Simulation summary

## KY$_{2}$CuS$_{4}$(100) surface in Cmcm, terminated by KY$_{2}$CuS$_{4}$ over KY$_{2}$CuS$_{4}$, from the bulk band edges
HSE results
EA: 3.1 eV

## Ag$_{2}$Ta$_{4}$O$_{11}$ in R$\bar{3}$c, Ag self-interstitial
r2SCAN with HSE06 band edges results
emission FWHM at 300 K for electron capture in charge state +2: 0.43 eV

## MnNb2Se4 in C2/m, (20-1) surface, ending in Se over Se and Nb
r²SCAN results
γ$_{surf}$: 0.3 J m-2

## Ba2InGaO5 in Imma, Co on Ga's site
r2SCAN with HSE06 band edges results
number of unpaired spins in charge state +1: 5
number of unpaired spins in charge state 0: 4
number of unpaired spins in charge state -1: 3

## sillimanite (Al$_{2}$SiO$_{5}$), F dopant on an O site, site 4c at 0.0 0.25 0.52
HSE results
trap level E$_{t}$ − E$_{v}$ (+1/-1): 5.28 eV
trap depth E$_{c}$ − E$_{t}$ (+1/-1): 1.79 eV

## Sr$_{2}$CuF$_{6}$(100) surface in Cmce, terminated by half a layer of Cu over 2 F, from the bulk band edges
r²SCAN results
EA: 5.3 eV

## antiperovskite Mn$_{3}$PdN in Pm$\bar{3}$m, neutral vacant N site, N-rich
r²SCAN results
unrelaxed E$_{form}$: 1.91 eV
change in total magnetization: 0.0 Bohr magnetons

## cubic gallium(III) arsenide, complex formed by a Zn dopant on a Ga site and a Be dopant on a Ga site
HSE results
total magnetization for charge state q = -2: 0 Bohr magnetons

## half-Heusler MgPdSb(111) surface, terminated by Mg over Pd
r²SCAN results
work function Φ: 3.0 eV

## monoclinic HfO2 in P21/c, Ca on Hf's site next to Ca on Hf's site
r²SCAN results
remark: the host may rearrange around Ca_Hf–Ca_Hf(-2)
trap level E$_{t}$ − E$_{v}$ (-2/-4): 1.23 eV

## CsErZnSe3 in Cmcm, Er vacancy
r2SCAN+rVV10 with HSE06 band edges results
remark: further charges may be stable
E$_{ZPL}$ (electron capture, initial charge -2): 1.43 eV
reorganization energy for electron capture by the q = -2 defect: 0.47 eV
mean phonon energy of the q → q − 1 electron-capture transition with q = -2: 17 meV
lower bound on the Huang–Rhys factor S for electron capture in charge state -2: 27.1
configuration-coordinate crossing-point barrier for electron capture by the -2 charge state: 0.48 eV
emission peak energy for radiative electron capture in charge state -2: 0.96 eV

## ZrFe$_{4}$P$_{2}$ in P4$_{2}$/mnm, dilute Mn solute
r²SCAN results
remark: it replaces Fe
enthalpy of solution at saturation: 0.51 eV
volume change ΔV: -0.5 Å³ per solute atom
μ$_{solute}$: -2.7 Bohr magnetons

## SrPd2Sb2 in P4/nmm, (001) surface, ending in half a plane of Sr over Pd
r²SCAN results
work function Φ: 1.9 eV

## cubic SRO(221) surface, terminated by SrO over RuO$_{2}$
r²SCAN results
work function Φ: 3.0 eV
expt.: SrRuO3 (Pnma): work function = 5.3 eV (approximate value)

## theta-aluminum oxide in C2/m
r²SCAN results
calculated smallest direct gap: 5.85 eV
expt.: Al2O3 (α, R-3c): band gap = 8.7 eV (single crystal)

## HfZr$_{4}$N$_{4}$ in I4/m, neutral vacant Hf site, Hf-rich
r²SCAN results
E$_{form}$: 2.6 eV